Calculated properties

We ran r2SCAN+rVV10 on the (103) SrZnBi2 surface (I4/mmm) and found that its E_surf is 0.59 J m⁻².
When the (210) CaPtGe surface (Pnma) is calculated with r2SCAN, the E_surf is 1.02 J m⁻².
When Mg2HgTe3 (Imm2) (temperature: 600, bands: hse06, carriers: electrons, doping: 19) is calculated with phonons at Γ and the response to a field (r2SCAN+rVV10), the total (electronic + ionic) dielectric constant passed to AMSET is 10.6 and the effective PO phonon energy ħω_PO is 16 meV.
When YCu4Si3 (P4/mmm) is calculated with r2SCAN with the coupling to phonons, the linear specific heat coefficient γel (r2SCAN, incl. any SOC correction) is 7.39 mJ/(mol K²).
We ran r2SCAN on Tm2CO (C2/c) (remark: 4f levels left out) and found that its theoretical energy gap is 0.00 eV.
When GdAgTe2 (P-421m) (temperature: 300) is calculated with r2SCAN, the Γ_4ph/Γ_total of heat-carrying phonons at 300 K (r2SCAN, BTE) is 12.1 % and the r2SCAN BTE mean free path Λ50 at 50% thermal conductivity accumulation at 300 K is 25.3 nm.
We ran r2SCAN on Nb2InB (P63/mmc) and found that its magnetic moment per atom is 0.00 Bohr magnetons per atom.
When the (20-1) CuAlSeS surface (Cc) is calculated with r2SCAN, the E_surf is 0.55 J m⁻².